Simulation summary

ωB97M-V//ωB97X-D3(BJ) gives the reaction NbF5(AsH3)(g) → NbF4(AsH3)(g) + F(g) (remark: not checked against measurements) a 0 K bond dissociation energy of 5.25 eV.
harmonic transition-state theory on RPBE//rev-vdW-DF2 predicts that RuH(PF3)4* dissociation to Ru(PF3)4* + H* at the (0001) surface of ruthenium (remark: a bond is so stretched that an adsorbate may be little more than its pieces; the barrier may be too low, as DFT didn't follow the whole path) has a log10 k_fwd (s⁻¹) at 200 °C of 7.9, a log10 k_fwd (s⁻¹) at 300 °C of 8.8 and a log10 k_fwd (s⁻¹) at 400 °C of 9.4.
PBE0-D3(BJ) gives the gas-phase reaction Cu(acac)(py) → Cu(acac) + pyridine (acac: acetylacetonato, py: pyridine) a length of the Cu-N bond to the dissociating ligand before dissociation of 1.891 angstrom, a Σ(Wiberg-Mayer bond orders) to the leaving ligand of 0.35, a relaxed bond force constant k_relaxed for the bond that dissociates of 168 N/m, a Q_Bader(L), L = leaving ligand, reactant geometry of 0.10 e and an electronic dissociation energy to unrelaxed fragments of 170 kJ/mol.
HSE06 (partly with r2SCAN force constants) + T-matrix gives a Ta substitutional in Si-I (charge -1, 2 unpaired electrons) (remark: not checked against measurements; leaves out scattering by the defect's spin or reorientation; from a small supercell, whose images affect the defect strongly) a resonant frequency of phonon–defect scattering of 2.0 THz.
r2SCAN+rVV10//rev-vdW-DF2 predicts that the reaction OSiO* → SiO* + O* on Mo(321) (remark: not checked against measurements) has a ΔE_rxn (species adsorbed separately) of -0.87 eV.
PBEsol predicts that a 2-atom Mo cluster on bare Si0.5Ge0.5(100), with buckled dimers (p(2×2)) (unreacted with the surface) (remark: the same calculation in r2SCAN+rVV10 missed its lab check; an atom lies within the surface; may include a change of the surface itself; rests on an intact structure that is metastable against reacting with the surface) has an energy of the heaped or upright form less the flat-lying form of 1.22 eV.
PBE0-D3(BJ)/SMD//B3LYP-D4 predicts that the H2SO4-assisted Si-O hydrolysis step in aqueous etching of SiO2 (modeled by the Si(OSiH3)2F-OSiH3 cluster) (3 further explicit waters, etchant at 1 mol/L, its parts already together, associative path) (remark: this method missed its lab check) has a G_rel of the reactant complex (RC) at 25 °C, with the infinitely separated reactants set to zero of 32.9 kJ/mol, a ΔG of TS1 for Si-O bond formation at 25 °C with respect to the separate reactants of 69.5 kJ/mol, a G_rel of the 1st intermediate (adduct, T = 25 °C, referenced to separated reactants) of 62.9 kJ/mol, a Gibbs free energy of TS2 (2 H transfers) relative to the separated reactants at 25 °C of 74.4 kJ/mol, a second-intermediate free energy referenced to the free reactants (adduct, 25 °C) of 66.5 kJ/mol and a ΔG(TS3, Si–O cleavage) vs. separated reactants at 25 °C of 71.2 kJ/mol.
PBEsol on HSE06 geometries predicts that Si-site Mg adjacent to Si-site B in α-quartz SiO2 (P3221, #154) (charge 0, spin 1/2, about C1 symmetry, nucleus: Si with 4 O at 1.56 to 1.64 Å, 4.0 Å from the atom with the most spin) has a Voronoi spin population of the atom of 0.001 electrons.
optB88-vdW//rev-vdW-DF2 gives Co(0001) with an adlayer of B atoms (0.85 nm² cell) (remark: not checked against measurements; lies above a mixture of thinner and denser layers in rev-vdW-DF2) an average formation energy per adsorbate at a coverage of 4.7 nm⁻², relative to gas-phase BH3 and H2 of -0.77 eV and an average formation energy per adsorbate at a coverage of 7.1 nm⁻², relative to gas-phase BH3 and H2 of -0.91 eV.
HSE06 ΔSCF on r2SCAN geometries predicts that amorphous In-Ga-Zn oxide (In:Ga:Zn = 1:3:2) (defect-free, quenched sample 1) (remark: such values missed their lab check; a learned potential made the glass) has a change in the mean O 1s − In 3d binding energy difference relative to crystalline In2O3 of 0.12 eV, a change in the average O 1s − Ga 2p binding energy difference relative to crystalline β-Ga2O3 of -0.29 eV and a change in the mean O 1s − Zn 2p binding energy difference relative to crystalline ZnO of -0.19 eV.
r²SCAN predicts that an N vacancy in a stack of amorphous HfO2 between TiN(001) electrodes (4.2 Å inside the electrode from interface 1, at a site bonded to 6 Ti, 8.6×10¹³ per cm²) (remark: one site in one model; only its sign was checked against measurements) has an electron barrier shift (positive for an increase in effective work function) of 0.01 eV.
rev-vdW-DF2 gives the elementary step CHNH* + * → HCN* + H* on NiSi2(111) with Si termination (remark: not checked against measurements) a ΔE_rxn (species adsorbed separately) of 0.39 eV.
rev-vdW-DF2 gives AlFI3 adsorbed on Al-terminated γ-TiAl(110) a total net Bader charge summed over the adsorbate atoms of -0.88 e, a ΔWF on adsorption, 1.37 nm² per adsorbate of 0.48 eV and a highest harmonic wavenumber of the adsorbate of 574 1/cm.
r2SCAN-D4//ωB97X-D3(BJ) gives the gas-phase dissociative ionization e⁻ + SiF3(O2CH) → SiF2(O2CH)⁺ + F + 2 e⁻ (remark: not checked against measurements) a reaction threshold energy from thermochemistry at 0 K of 14.00 eV.
DD-RSH-CAM + a hydrogenic model with r2SCAN's band mass predicts that a H interstitial defect in ZnInGaO4 (R3m, #160) (remark: a lower state may be missing; the host's gap may be too wide; this method missed its lab check) has a donor level (+/0) above E_v of 4.44 eV and a donor ionization energy (+/0) of 0.03 eV.
ωB97M-V/C-PCM//B3LYP-D4 with no outer waters and a literature proton hydration energy predicts that the aqueous half-reaction [Cu(S2O3)(H2O)3] + e⁻ ⇌ [Cu(S2O3)(H2O)3]⁻ (ligand, in any protonation state: thiosulfate) (remark: the same calculation in ωB97M-V/SMD missed its lab check) has a standard redox potential (vs. SHE) of 0.66 V.